crystal	symmetry	case	functional	remark	result
hydroxyl-terminated hexagonal La$_{2}$O$_{3}$(0001) with a surface OH density of 10.0 nm⁻²	-	B atom (in B2H6; bonded to 3 H, and to O of the surface) of reacted B2H6 (rearranged), θ = 0.83 nm⁻²	PBEsol ΔSCF on r2SCAN+rVV10 geometries	not checked against measurements; one of several forms of this termination; the surface is metastable, as it has a lower form; other products may be lower; a little less sure, as it converged slowly	B 1s XPS chemical shift referenced to the B atom bonded to B and 4 H in the free B$_{2}$H$_{6}$ molecule -3.15 eV
GaN(10$\bar{1}$0) (clean surface)	-	B atom (bonded to 3 F, and to N of the surface) of intact adsorbed BF3, θ = 1.01 nm⁻²	r2SCAN ΔSCF on r2SCAN+rVV10 geometries	not checked against measurements; partly dissociated, with a bond stretched by over 18%	XPS chemical shift of B 1s vs. B bonded to 3 F in BF$_{3}$(g) -4.62 eV; initial-state contribution to the B 1s core-level shift relative to B bonded to 3 F in gas-phase BF$_{3}$ -1.67 eV; final-state term of ΔBE(B 1s) vs. gas-phase BF$_{3}$ (reference B bonded to 3 F) -2.95 eV
Ir(111)-(2×2) with 0.25 ML of O in fcc sites	-	B atom (bonded to 3 C, and to O of the surface) of intact adsorbed BMe3, θ = 0.98 nm⁻²	PBEsol ΔSCF on r2SCAN+rVV10 geometries	not checked against measurements	core-level B 1s binding-energy shift (relative to B bonded to 3 C in gaseous BMe3, after adding the adsorbate-free surface's work function) -2.62 eV
h-BN	P6$_{3}$/mmc	carbon–oxygen defect pair ($\mathrm{C_{B}}$–$\mathrm{O_{N}}$), at the measured lattice, charge 0, atom: B with 1 O at 1.39 Å and 2 N at 1.44 to 1.46 Å, 1.4 Å from the defect	PBEsol ΔSCF on r2SCAN geometries	such values missed their lab check, which had only other elements	B 1s core-level binding energy shift from the defect-free crystal 0.83 eV